Computed values

| Compound | Space group | Case | Method | Remark | Result |
|---|---|---|---|---|---|
| Cu4BiP3S4 | Pm | - | DFT (LDA) | - | density of states within about 0.4 eV of the Fermi level 0.146 states/eV per atom |
| Ge1 Sb7 Zr4 | Pm, #6 | - | DFT (LDA) | - | density of states within about 0.4 eV of the Fermi level 0.307 states/eV per atom |
| SrCaIr3O8 | R3m | N substituting for O (site 3 of 4), 1 in 16 | DFT-PBE | - | density of states within about 0.4 eV of the Fermi level 0.462 states/eV per atom |
| Mo2 S7 Ta2 Te1 | Cm, #8 | - | DFT (LDA) | doubtful | density of states within about 0.4 eV of the Fermi level 0.429 states/eV per atom |
| Bi1 Sb3 Te6 | Cm, #8 | - | PBE+D3 | - | density of states within about 0.4 eV of the Fermi level 0.182 states/eV per atom |
| O4 Ta1 W1 | Cmmm, #65 | - | DFT-PBEsol | - | density of states within about 0.4 eV of the Fermi level 0.417 states/eV per atom |
| CuPt-ordered Ga2AsSb | - | Cd replacing Ga (Cd_Ga) (next to 1 As and 3 Sb), 1 in 14 | DFT-r2SCAN | - | density of states within about 0.4 eV of the Fermi level 0.130 states/eV per atom |
| As3 In2 Sb1 | P-6m2, #187 | neutral Sb antisite on the As site (Sb_As) (next to 3 In and 3 Sb), 24-atom cell | WC | - | density of states within about 0.4 eV of the Fermi level 0.387 states/eV per atom |
| Co1 Ni1 Pt2 Si4 | Pm, #6 | Al replacing Ni (Al_Ni), 1 in 4 | DFT-r2SCAN | - | density of states within about 0.4 eV of the Fermi level 0.296 states/eV per atom |
| Ni3 Pd1 Si4 | Pm, #6 | Cu replacing Ni (Cu_Ni) (site 3 of 3), 1 in 12 | DFT-PBE | - | density of states within about 0.4 eV of the Fermi level 0.288 states/eV per atom |
| NbO | Pm-3m | neutral Nb vacancy, 24-atom cell | DFT (LDA) | - | density of states within about 0.4 eV of the Fermi level 0.393 states/eV per atom |
| C2 Si1 Ta1 | P3m1, #156 | vanadium replacing Ta (site 1 of 3), 16.7% V | PW91 | - | density of states within about 0.4 eV of the Fermi level 0.328 states/eV per atom |
| Ba2 Ca2 O8 Ru1 Ti1 | Amm2, #38 | - | DFT-PBE | - | density of states within about 0.4 eV of the Fermi level 0.235 states/eV per atom; spin polarisation near the Fermi level -81.37 %; largest spin moment on one atom 1.009 μB |
| N3 Ta1 W2 | Amm2, #38 | under -1.5% of biaxial strain in the (100) plane ({0001} on the underlying hexagonal axes) | DFT-PBE | - | density of states within about 0.4 eV of the Fermi level 0.422 states/eV per atom |
| lanthanum hexaboride | Pm-3m, #221 | Zr replacing La (Zr_La), 1 in 4 | DFT-PBEsol | - | density of states within about 0.4 eV of the Fermi level 0.143 states/eV per atom |
| Al1 Ga2 P1 Sb2 | P3m1, #156 | Ge replacing Al (Ge_Al), 1 in 4 | DFT-PBEsol | - | density of states within about 0.4 eV of the Fermi level 0.134 states/eV per atom |